compound, space group, case, method, remark, result
"SiO2(101) (α-cristobalite, 4.9 single silanols/nm²)", -, "band of the O-H stretch of weakly hydrogen-bonded OH bonded to Si (the 3rd highest in wavenumber of 3 such; one mode per cell) at the reacting site after the step Zr-O-H* + HfCl4 → Zr-O-HfCl3* + HCl (earlier: ZrCl4 binds at O-H and loses Cl as HCl, then H2O replaces the grafted group's Cl with OH, releasing HCl (three times)), 1.6 nm² cell", PBEsol, the product may have lower forms, mean length of the stretching bonds 0.988 Å
4H-SiC, P6_3mc, "Ta in an interstitial position, 4H polytype, charge +3, no free-carrier scattering, averaged over directions", r²SCAN + T-matrix and Boltzmann transport, this method missed its lab check on dopants that give free carriers; the defect's scattering is probably a little low, threshold defect concentration (lowering the lattice thermal conductivity at 300 K by 10%) 7.6e+17 cm⁻³; threshold defect concentration (lowering the lattice thermal conductivity at 300 K by 50%) 1.7e+19 cm⁻³
HfF4(100) + 1 HfF4 unit, -, "ligand transfer F* + Hacac → acac* + HF, which hands acac to the added Hf atom (originally bonded to 6 F), 1.52 nm² cell", ωB97M-V//r²SCAN+rVV10, not checked against measurements, "adsorption energy before reaction (negative if bound) -2.19 eV; reaction energy (from the separated reactants to the separated products) -0.89 eV; reaction energy (from the separated reactants to the adsorbed products, before desorption) -1.38 eV; desorption energy of the gaseous product 0.49 eV; reaction energy (from the separated reactants to the separated products, in the surface's lowest form found) -1.12 eV"
bare Cu2O(111), -, "surface Cu atom (bonded to O; 2.8 Å below the adsorbate-free surface's top heavy atom; one of 4 alike) beside reacted AlMe2Cl (split into CH3AlCl (on Cu and O) and CH3O (with O from the slab, with no bond to the surface)), coverage 0.81 per nm²", PBEsol ΔSCF on r²SCAN+rVV10 geometries, "its lab check passed, but had no case like this; another termination may be more stable; the surface is metastable, as it has a lower form; its calibration, in a metal, may not carry over; other products may be lower; less sure for a transition metal in a compound", "core-level Cu 2p3/2 binding energy (from the vacuum level of the adsorbate-free surface, calibrated to one measured line) 937.54 eV"
beta-Ga2O3, -, "F dopant on an O site complexed with a Ga vacancy, on the Ga site with 4 O neighbours at a mean 1.84 Å and the O site with 3 Ga neighbours at a mean 1.91 Å, net spin 2 μB at charge 0 and 1 μB at charge -1", HISS, "the host also self-traps holes; such barriers missed their lab check, and real ones can be far lower", Marcus capture barrier (hole capture at charge -1) 0.01 eV
fluorine-terminated m-HfO2(-111) with a F surface density of 18.3 nm⁻², -, "reaction Hf* + 4 F* + Htfac(g) → Hf vacancy + HfF3(tfac)(g) + HF(g) (tfac = trifluoroacetylacetonate) at a top Hf atom (originally bonded to 6 F; already out on the surface, 6.3 Å from its lattice site), in a rebuilt form of the surface, 1.31 nm² cell", r²SCAN+rVV10, "this method missed its lab check on which materials etch; the surface has many rebuilt forms, and lower ones may exist; the surface is metastable, as it has a lower form", overall reaction energy per atom removed 2.41 eV
reaction Mo(N(CH3)2)4* → Mo(N(CH3)2)3* + N(CH3)2* on Mo(110) precovered with 5.7 CH3 per nm², -, 1.75 nm² cell, harmonic transition-state theory on r²SCAN+rVV10//rev-vdW-DF2, "the same calculation in rev-vdW-DF2 missed its lab check on clean surfaces' barriers; any barrier to entering the layer is left out; may be too fast, as any rise to the separated fragments isn't counted", "log10 of the reaction probability per collision from the gas (300 °C, if the layer doesn't block it) -7.7"
MoP, P-6m2, "dissolved Pd, rich limits set by the pure elements or spontaneous vacancies, ignoring other compounds", optB86b-vdW on r²SCAN geometries, the same calculation in r2SCAN missed its lab check; this route is in doubt, "equilibrium activation energy of diffusion by Mo vacancies, from its most stable site (Mo-rich) 5.94 eV; equilibrium activation energy of diffusion by Mo vacancies, from its most stable site (P-rich) 4.57 eV"
an O vacancy with added S near the interface of amorphous La2O3 on amorphous SiO2, -, 0.5 Å into the amorphous La2O3 from interface 1, HISS, one site in one model; one charge is only metastable; the glass itself may hold the carrier; includes a wider rearrangement of the stack; its depth differs with its charge; the same calculation in HSE06 missed its lab check, transition level above valence band of amorphous La2O3 (0/-1) 5.77 eV
monoclinic HfO2, P21/c, "C on O's site next to Ta on Hf's site, charge 0, spin 1/2, on the O site with 4 Hf at a mean 2.20 Å, about C1 symmetry, nucleus: O with 3 Hf at 2.13 to 2.29 Å and 1 Ta at 2.26 Å, 2.62 Å from the atom with the most spin", HSE06, this charge is never the stable one, principal ¹⁷O hyperfine value (smallest in size) -10.9 MHz; principal ¹⁷O hyperfine value (middle in size) -11.2 MHz; principal ¹⁷O hyperfine value (largest in size) -25.0 MHz; core-polarization part of the isotropic ¹⁷O hyperfine coupling 3.46 MHz
isolated V adatom on Fe(100), -, -, transition-state theory on RPBE, the same calculation in r2SCAN+rVV10 missed its lab check on barriers; a lower route may have been missed; functionals disagree on its spin, rate per path of hopping in the easiest direction (25 °C) 1e+06 s⁻¹; rate per path of hopping in the easiest direction (100 °C) 2e+07 s⁻¹; rate per path of hopping in the easiest direction (250 °C) 5.9e+08 s⁻¹; rate per path of hopping in the easiest direction (400 °C) 3.9e+09 s⁻¹
atomic H adsorbed on Co/Si-terminated CoSi(100) precovered with 6.0 I per nm², -, 1.17 nm² cell, rev-vdW-DF2, this method missed its lab check on clean surfaces, formation energy (against H2(g)) -0.15 eV; change in adsorption energy from the clean surface (positive if weaker) 0.07 eV
gas-phase conversion of SiHCl(OCH3)2 to SiH(OCH3)3 via protonolysis by CH3OH with release of HCl, -, -, ωB97X-D3(BJ), -, Si-Cl distance (reacting bond in the first reactant) 2.06 Å; Si-Cl Mayer bond order (reacting bond in the first reactant) 1.12; Hirshfeld charge on the Si in the first reactant 0.46 e; H-O distance (reacting bond in the second reactant) 0.96 Å; H-O Mayer bond order (reacting bond in the second reactant) 0.98
"pyridine adsorbed on GaAs(110), with one OH on each top Ga and one H on each top As", -, "coverage 0.74 per nm², intact", r²SCAN+rVV10, "the surface is metastable, as it has a lower form", net Bader charge on the adsorbate 0.04 e; vacuum level shift on adsorption -0.15 eV
an N dangling bond (backed by two Ga and one Al) near the interface of Si3N4 on the polar faces of Al0.25Ga0.75N, -, "0.9 Å into the Al0.25Ga0.75N from interface 2, the N face, (000-1), of Al0.25Ga0.75N against Si3N4, total charge 0, reaction: N-H + H′2 → N-H′ + HH′", HSE06, one path at one site in one model; not checked against measurements, forward barrier 2.09 eV; reverse barrier 2.09 eV; reaction energy (final less initial state) 0.00 eV
gas-phase conversion of Sc(OH)Cl2 to Sc(OH)2Cl via protonolysis by H2O with release of HCl, -, -, collision-limit rate theory on ωB97M-V//ωB97X-D3(BJ), "this method missed its lab check on rates; no saddle was found, and the real rate may be far lower; the pair may be trapped as a complex", "log10 of an upper bound on the rate constant in cm³ molecule⁻¹ s⁻¹ (100 °C, high-pressure limit) -14.0; log10 of an upper bound on the rate constant in cm³ molecule⁻¹ s⁻¹ (200 °C, high-pressure limit) -12.9; log10 of an upper bound on the rate constant in cm³ molecule⁻¹ s⁻¹ (300 °C, high-pressure limit) -12.2; log10 of an upper bound on the rate constant in cm³ molecule⁻¹ s⁻¹ (400 °C, high-pressure limit) -11.7"
w-AlN, -, "Hf dopant on an Al site complexed with a Sc dopant on an Al site, charge -1, spin 1, about Cs symmetry, nucleus: Al with 4 N at 1.84 to 1.89 Å, 3.24 Å from the atom with the most spin, mean of 2 alike", HSE06, the isotropic part lacks core polarization, principal ²⁷Al hyperfine value (smallest in size) 14.3 MHz; principal ²⁷Al hyperfine value (middle in size) 14.7 MHz; principal ²⁷Al hyperfine value (largest in size) 17.1 MHz
CoSi2, Fm-3m, "Cr in an interstitial position complexed with a Co vacancy, in a hole beside the vacant site", r2SCAN, not checked against measurements; it's magnetic in only some functionals, "formation energy relative to that of Cr on Co's site -0.85 eV; formation energy relative to that of Cr's most stable site (extreme Co-rich limit, where a native defect costs no energy) 1.53 eV; formation energy relative to that of Cr's most stable site (extreme Si-rich limit, where a native defect costs no energy) 0.59 eV; formation energy relative to that of Cr's most stable site (chemical potentials midway between their two extremes) 1.06 eV"
rock-salt MgO, -, "Al dopant on a Mg site complexed with a N dopant on an O site, charge +1, spin 1/2, about C2v symmetry, nucleus: N with 1 Al at 1.98 Å and 5 Mg at 2.15 to 2.24 Å, part of the defect and with the most spin", DD-PBE0 on HSE06 geometries, -, isotropic ¹⁴N hyperfine coupling a 14.6 MHz; axial ¹⁴N hyperfine coupling b (A∥ = a + 2b) 36.5 MHz; quadrupole coupling eQVzz/h of ¹⁴N 6.64 MHz; net spin on the atom (in its Voronoi cell) 0.799 electrons
pristine Ge(100) in the p(2×2) buckled-dimer reconstruction after an uptake of 3.1 O atoms nm⁻², -, "recoil ejection of O from the surface, kick along the outward normal to the O atom, which has 2 O-Ge bonds to the surface and lies 0.13 Å below the highest atom, 1.28 nm² cell at 0 K", HSE06 on r²SCAN geometries, the same calculation in r2SCAN missed its lab check on differences between elements' cohesive energies, frozen-atom removal energy (to take neutral O far away with every atom frozen) 6.66 eV
"β-Si3N4 (0001) surface with NH2 and NH coverages of 6.0 and 6.0 nm⁻², loaded with 5.3 nm⁻² HCl", -, "one impact of a neutral 25 eV Ar atom, incident along the normal, on a line that passes 1.56 Å from Cl 2.5 Å above the top and 0.60 Å from H 0.7 Å above the top, slab at 0 K, depths below the host's highest atom, negative above it", r²SCAN molecular dynamics, "one trajectory, not a mean", kinetic energy of the projectile (at 1.2 fs) 25.01 eV; kinetic energy of the projectile (at 7.1 fs) 24.89 eV; kinetic energy of the projectile (at 13 fs) 24.16 eV; kinetic energy of the projectile (at 19 fs) 21.61 eV; kinetic energy of the projectile (at 25.3 fs) 18.32 eV; kinetic energy of the projectile (at 32.1 fs) 18.13 eV
amorphous indium gallium zinc oxide with an atomic ratio of In:Ga:Zn = 5:1:3, -, "O atom (bonded to 3 In and 1 Zn; 2.87 Å from the defect) at an O vacancy with one H 2.4 Å away (charge -1; as H on metal; the missing O was bonded to 2 In, 1 Ga and 1 Zn; the metals nearest to the vacant site are In at 1.5 Å, In at 1.8 Å, Zn at 2.6 Å, Ga at 2.9 Å and Zn at 3.7 Å)", LAK on r²SCAN geometries, "such values missed their lab check; a learned potential made the glass; it may ionize in a larger cell; metals trap two of the electrons, and in HSE06 such forms are almost never as stable as charge +1", quadrupole coupling C_Q of ¹⁷O -2.21 MHz
"Re/GaN(10-10) (single adatom, bare surface)", -, -, transition-state theory on rev-vdW-DF2 with r²SCAN+rVV10's prefactor, "the same calculation in r2SCAN+rVV10 missed its lab check on barriers; the adatom is metastable, as it's lower once it enters or rearranges the surface; assumes that the spin changes freely along the path", rate per path of hopping in the easiest direction (25 °C) 1.2e-06 s⁻¹; rate per path of hopping in the easiest direction (100 °C) 0.0071 s⁻¹; rate per path of hopping in the easiest direction (250 °C) 140 s⁻¹; rate per path of hopping in the easiest direction (400 °C) 34000 s⁻¹
BP (F-43m) with Sn on 3.12% of the B sites (1.3×10²¹ cm⁻³), -, "periodic array of neutral dopants, at the undoped r2SCAN lattice, no spin-orbit coupling", r2SCAN, not checked against measurements, shift of the valence band edge on doping (aligned at the host's cores) 0.027 eV; spectral weight kept by the valence band edge 94 %; share of the valence band edge on Sn 3.5 %; shift of the conduction band edge on doping (aligned at the host's cores) -0.117 eV; spectral weight kept by the conduction band edge 95 %; share of the conduction band edge on Sn 4.8 %
"a-InGaZnO4 (low density, 5.24 g/cc)", -, "H atom (neighbours Zn at 1.54 Å (which has 3 O), In at 2.31 Å (6 O); nearest O at 2.47 and 2.55 Å) at an O vacancy with one H 4.1 Å away (charge 0; as H on metal; the missing O was bonded to 2 In and 1 Zn; the metals nearest to the vacant site are In at 1.8 Å, In at 1.9 Å, Zn at 2.2 Å, Zn at 2.5 Å and In at 3.5 Å)", LAK on r²SCAN geometries, not checked against measurements; a learned potential made the glass; this form is never the stable one in HSE06, isotropic ¹H hyperfine coupling 8.0 MHz; principal ¹H hyperfine value (smallest in size) 7.1 MHz; principal ¹H hyperfine value (middle in size) 7.5 MHz; principal ¹H hyperfine value (largest in size) 9.3 MHz
atomic I adsorbed on Si-terminated C54-TiSi2(111) precovered with 3.9 (Cp) per nm², -, 1.82 nm² cell, RPBE//rev-vdW-DF2, the same calculation in rev-vdW-DF2 missed its lab check on clean surfaces; the surface itself rearranges; the layer has a lower arrangement that the search missed, adsorption energy (negative if bound) -1.48 eV
wurtzite Al0.67Sc0.33N(0001) film sandwiched between two Mo(110) electrodes under short-circuit boundary conditions, -, "8 cation planes thick, ordered alloy with zigzag chains of the rarer cation, bcc Mo strained to fit the film, single domain, with Si in place of all the outermost cations at its top interface", PBEsol on r²SCAN+rVV10 geometries, "not checked against measurements; an interface reacted; such voltages were far off in lab checks, mostly with the wrong sign", "built-in voltage (top electron barrier minus bottom, at zero displacement field) 0.18 V"
CH2OH* scission to HCHO* + H* on Si-terminated ZrSi2 (021) (axis convention c < a < b), -, -, r²SCAN+rVV10//rev-vdW-DF2, the same calculation in rev-vdW-DF2 missed its lab check, activation barrier from the adsorbed reactant 0.84 eV
Ni2Si, Pnma, "B trapped at a vacancy of Si, B next to 9 Ni, including the vacancy's formation, B taken from B2H6 with release of H2, removed Si referred to the pure element", r2SCAN, not checked against measurements, solution energy (without zero-point energy) 1.39 eV; solution energy (with zero-point energy) 1.02 eV
amorphous indium gallium zinc oxide with an atomic ratio of In:Ga:Zn = 1:3:2, -, "Ga atom (bonded to 4 O; 3.53 Å from the defect) at an O vacancy with one H 2.2 Å away (charge -1; as H on metal; the missing O was bonded to 3 Ga; the metals nearest to the vacant site are Ga at 1.6 Å, Ga at 1.6 Å, Ga at 2.5 Å, Ga at 3.2 Å and Ga at 3.3 Å)", r2SCAN, "not checked against measurements; a learned potential made the glass; metals trap two of the electrons, and in HSE06 such forms are almost never as stable as charge +1; without the cell's charged background, about 0.2 eV higher per unit of positive charge; with the core hole its sign may differ", initial-state Ga 1s binding-energy shift (relative to its element's mean in the defect-free film) -0.12 eV; initial-state Ga 1s binding-energy shift (relative to the same atom without the defect) -0.17 eV
"initially bare cubic TaN(100), then modified (added O: 7.8 per nm²)", -, "recoil ejection of O from the surface, kick along the outward normal to the O atom, which has 2 O-Ta bonds to the surface and is outermost, 0.77 nm² cell at 0 K, one trajectory after a recoil of 11.1 eV", r²SCAN molecular dynamics, -, force pulling the O back (at 4.75 fs) 4.57 eV/Å; force pulling the O back (at 10.06 fs) 5.74 eV/Å; force pulling the O back (at 15.41 fs) 4.44 eV/Å; force pulling the O back (at 23.36 fs) 2.05 eV/Å; force pulling the O back (at 32.78 fs) 1.22 eV/Å; force pulling the O back (at 43.34 fs) 0.71 eV/Å
ScAl, Pm-3m, "Fe migration by the vacancy mechanism, on Sc's site, paired with a vacancy of Sc", RPBE on r²SCAN geometries, the same calculation in r2SCAN missed its lab check; may not be converged with the cell's size, activation energy of diffusion at a fixed vacancy concentration 1.07 eV